DFT results

At the r²SCAN+rVV10 level, tetrakis(dimethylamido)hafnium adsorbed on a full inhibitor layer of hexanethiol (bound by HexSH → C6H13S* + ½ H2; 6.1 per nm²), less one molecule per cell, on bare Cu(111) (1.48 nm² cell) shows a shortest distance from the molecule's H to an inhibitor's C of 2.76 Å, a height of the precursor's Hf above the undisturbed layer's top heavy atom of 3.3 Å and a net Bader charge of the adsorbed molecule of 0.01 e.